{"formula": "Ga3In2AlN6", "sg": "Cm, monoclinic", "xc": "GFN1-xTB (tight binding)", "average volume per atom [Å^3/atom]": 14}
{"formula": "ordered Ge0.25Si0.75O2", "sg": "Cmmm, orthorhombic", "case": "neutral V_Si (site 2 of 2), 24-atom host supercell", "xc": "DFT-PBEsol", "remark": "doubtful: the moment doesn't fit the electron count, so bands are partly filled on this k-mesh", "net spin magnetization integrated over the cell [μB]": 3.063, "largest single-site spin moment (m_max) [μB]": 0.476}
{"formula": "Ge6Si", "sg": "Cm, monoclinic", "case": "Ga_Ge (site 3 of 12), 4.17% Ga doping", "xc": "PW91", "calculated energy of the lowest unoccupied state relative to the highest occupied state [eV]": 0.000}
{"formula": "Cu3InO2", "sg": "P2, monoclinic", "case": "(100) surface plane, t_film = 4.6 Å", "xc": "DFT-PBE", "mean nearest-neighbour distance [Å]": 1.924, "slab thickness between the outermost nuclei [Å]": 3.018, "smallest interatomic separation [Å]": 1.829}
{"formula": "Co2Si", "sg": "Pnma", "case": "(100) surface, 9.6 Å film", "xc": "DFT-PBEsol", "workfunction [eV]": 4.5}
{"formula": "ordered Sc0.5Al0.5N", "sg": "P4/mmm, tetragonal", "xc": "DFT-PBE", "calculated band gap Eg [eV]": 0.7}
{"formula": "AlKTe2", "sg": "I4/mcm, tetragonal", "xc": "DFT (LDA)", "remark": "doubtful: it includes the strain energy of another functional's geometry", "formation energy [eV atom⁻¹]": -0.8}
{"formula": "Cu3Al", "sg": "Pmmn", "case": "(100) surface, 6.4 Å film", "xc": "PET-OMat-S (machine-learned potential)", "surface formation energy [J/m²]": 1.4}
{"formula": "sellaite (magnesium difluoride)", "case": "neutral V_F, 24-atom host supercell", "xc": "PBEsol+D3(BJ)", "remark": "doubtful", "net spin magnetization integrated over the cell [μB]": 1, "largest single-site spin moment (m_max) [μB]": 0.038}
{"formula": "ZrSiGeO6", "sg": "P2, monoclinic", "xc": "DFT-PBE", "calculated band gap Eg [eV]": 4.4}
{"formula": "zincblende cadmium monosulfide", "case": "(110) surface plane, t_film = 16.8 Å", "xc": "HSE06@PBE", "ionization potential [eV]": 6.7, "measured": "CdS (phase not stated): ionisation energy = 6.7 eV (single crystal, (110) face, 1x1 surface)"}
{"formula": "SnCO4", "sg": "I-4, tetragonal", "case": "(100) surface plane, t_film = 9.7 Å", "xc": "PBE+D3", "calculated smallest direct gap [eV]": 2.146}